- Sn2GeSiO8 in P-1, triclinic: HSE03 calculated band-gap energy 3.18 eV
- SiO2 in Pna2_1, orthorhombic, (010) face, film thickness 14.3 Å: HSE03 calculated band-gap energy 5.16 eV; vs expt.: bulk SiO2 (phase not stated): band gap = 9.0 eV (300 K)